When the reaction PH3(g) → PH2* + H* (dissociative adsorption) at the two atoms of one dimer (bare Si and bare Si) on bare Si(001)-2×1 surface with one Ge atom buried just below the reaction site (periodic surface cell, 2.36 nm²) is calculated with r2SCAN+rVV10, the length of the new P-Si bond in the product is 2.27 Å and the length of the new H-Si bond in the product is 1.49 Å.

We ran r2SCAN+rVV10 on the reaction PH3(g) → PH2* + H* (dissociative adsorption; PH2 goes to the Si atom and H to the C atom) at the two atoms of one dimer (bare Si and bare C) on bare silicon (001) wafer surface, 2×1 reconstructed (periodic surface cell, 2.36 nm²) and found that its length of the new P-Si bond in the product is 2.27 Å and its length of the new H-C bond in the product is 1.10 Å.

We ran r2SCAN+rVV10 on the reaction P(SiH3)3(g) → P(SiH3)2* + SiH3* (dissociative adsorption; the two halves go to the two atoms of one dimer) at whichever two nearby dimer atoms give the lowest path (bare Si and bare Si) on clean Si(001)-2×1 (2.36 nm² cell) and found that its length of the new P-Si bond in the product is 2.28 Å and its length of the new Si-Si bond in the product is 2.34 Å.